Computed values

Calculations on AgCo2Ni in P3m1, trigonal (+0.5% uniaxial deformation along [0001]) with DFT-PBEsol yield a density of states within about 0.2 eV of the Fermi energy of 1.076 states/eV per atom, a spin polarization ratio near the Fermi energy of -69.45 %, a maximum spin magnetic moment on a single atom of 1.679 μB, an E_strain of 0.226 meV/atom and a tension-positive uniaxial stress of 1.244 GPa.